HISS gives an Os-for-Si substitution (OsSi) in beta-trisilicon tetranitride (total spin moment of 0 μB in the -2 charge state and 1 μB in the -3 charge state) (remark: one charge is never the lowest (negative U); the spin is unsure) a mass-weighted displacement ΔQ between the charge states (-2/-3) of 2.61 amu^½ Å and a largest displacement of an atom between the charge states (-2/-3) of 0.36 Å.
DD-r2SCAN gives a vacancy of Si in zinc-blende SiGe (space group F-43m) (an ordered alloy, net spin 2 μB at charge -2 and 1 μB at charge -3) (remark: the spin is unsure) a mass-weighted displacement ΔQ between the charge states (-2/-3) of 2.34 amu^½ Å and a largest displacement of an atom between the charge states (-2/-3) of 0.12 Å.
HSE gives a S-for-O substitution (SO) in α-aluminum(III) oxide (total spin moment of 1 μB in the +1 charge state and 0 μB in the 0 charge state) (remark: one charge is never the lowest (negative U)) a mass-weighted displacement ΔQ between the charge states (+1/0) of 1.29 amu^½ Å and a largest displacement of an atom between the charge states (+1/0) of 0.14 Å.
r²SCAN predicts that an Ag-for-Hf substitution (AgHf) in monoclinic hafnium(IV) oxide (space group P2<sub>1</sub>/c, #14) (total spin moment of 1 μB in the 0 charge state and 0 μB in the -1 charge state) (remark: one charge is never the lowest (negative U)) has a mass-weighted displacement ΔQ between the charge states (0/-1) of 3.07 amu^½ Å and a largest displacement of an atom between the charge states (0/-1) of 0.20 Å.
DD-r2SCAN predicts that As on Si's site next to interstitial H in α-quartz SiO2 (space group P3221) (net spin 1 μB at charge -1 and 0 μB at charge -2, in a metastable form at charge -2) (remark: it has rearranged away from the named sites; one charge is never the lowest (negative U); the pair isn't bound at some charges) has a mass-weighted displacement ΔQ between the charge states (-1/-2) of 5.50 amu^½ Å and a largest displacement of an atom between the charge states (-1/-2) of 0.51 Å.
HSE predicts that an N dangling bond (backed by three Ga) near the interface of SiO<sub>2</sub> on the polar faces of Al<sub>0.25</sub>Ga<sub>0.75</sub>N (interface 2 (SiO<sub>2</sub> on N-polar Al<sub>0.25</sub>Ga<sub>0.75</sub>N(000-1)), 1.1 Å into the Al<sub>0.25</sub>Ga<sub>0.75</sub>N) (remark: one site in one model; the defect moves or rebonds away from this site; not converged with the cell's size; this method failed its lab check on Si and SiC; includes rebonding) has a mass-weighted displacement ΔQ between the charge states (+1/0) of 15.0 amu^½ Å.
HSE gives interstitial H near the interface of amorphous HfO2 on amorphous In3GaZn2O8 (0.1 Å into the amorphous HfO2 from interface 2, bonded to 1 O at charge +1, bonded to 1 Hf + 1 In at charge -1) (remark: one site in one model; a metastable level; its depth differs with its charge; this method missed its lab check; includes rebonding) a mass-weighted displacement ΔQ between the charge states (0/-1) of 7.6 amu^½ Å.
DD-r2SCAN gives a Re-for-Zr substitution (ReZr) in monoclinic zirconium(IV) oxide (space group P2<sub>1</sub>/c, #14) (total spin moment of 1 μB in the +2 charge state and 2 μB in the +1 charge state) a mass-weighted displacement ΔQ between the charge states (+2/+1) of 1.90 amu^½ Å and a largest displacement of an atom between the charge states (+2/+1) of 0.10 Å.